Calculated properties

Within DFT (r2SCAN), hexagonal Ni₄PtSr (space group P6̄m2) (remark: doubtful) is found to have a volume of 15.3 Å³ per atom.
Within r2SCAN+D3(BJ), monoclinic PtTiSe₄ (space group P2/m) is found to have a mean distance from the Se site to its 3 nearest neighbours of 2.543 Å.
Pt3Cu4 (space group R3m) (at 1.5 GPa) was studied in DFT (r2SCAN), where its theoretical band gap equals 0.00 eV.
orthorhombic AlPdLa (space group Pnma) was studied in PBEsol+SOC, where its density of states within about 0.4 eV of the Fermi level equals 0.522 states/eV per atom.
Within WC, Pd2AgCu2In (space group P-6m2) (at 16 GPa) is found to have a density of states within about 0.2 eV of the Fermi level of 0.347 states/eV per atom.
trigonal BiLa₃Se₂ (space group P3̄m1) was studied in DFT (r2SCAN), where its theoretical band gap equals 0.00 eV.
Within HSEsol, tetragonal Mo₄Ru₃ (space group I4/mmm) is found to have a theoretical band gap of 0.00 eV.
Within B1WC, zinc-blende mercury telluride (-2% (110) biaxial strain) (remark: doubtful: the k-mesh, or the interpolation on it, may be too coarse) is found to have a theoretical smallest direct gap of 0.341 eV. In experiments on unstrained HgTe (zincblende, F-43m), the band gap is 0.0 eV (298 K, zero-gap, direct).
Within TASK, monoclinic ruthenium tetroxide (space group C2/c) is found to have a theoretical band gap of 3.28 eV.
Within HSE12, orthorhombic AlNi₆Ti₅ (space group Immm) (constrained to the Ti₅Ru₆Al lattice) is found to have a density of states within about 0.4 eV of the Fermi level of 0.428 states/eV per atom.
tetragonal GaCoSc₂ (space group P4/mmm) was studied in DFT (PBEsol), where its magnetic moment equals 0.14 μB per atom.
orthorhombic Na₂Ge₄O₉ (space group Pca2₁) was studied in DFT (PBEsol), where its electron effective mass equals 0.37 electron masses.